We ran r2SCAN on Mn3NiIr12 (P4/mmm) and found that its ΔE_f is -0.2 eV/atom.